DFT results

## MnHfF6 (R-3)
DD-r2SCANH results
calculated largest Eg near the Fermi energy: 9.518 eV
calculated energy gap between occupied and unoccupied states: 9.518 eV
largest local spin magnetic moment μ_spin: 4.535 μ_B

## Sb2SeTe2 (C2/m), nanosheet, 1 layer
rev-vdW-DF2 results
ionization potential: 5.3 eV

## D019 MoCo3 (P63/mmc), Ta_Co, 1 in 18
DFT-PBEsol results
a: 5.081 Å
c lattice constant: 4.092 Å
average bond length at the dopant site (12 nearest neighbors): 2.588 Å
change in average atomic volume: 3.223 %

## Al2Ga2PAs2Sb (P1)
PET-OMat-S (machine-learned potential) results
polycrystalline longitudinal sound velocity: 5.143 km/s
polycrystalline transverse sound velocity: 2.990 km/s
θD^el: 340.6 K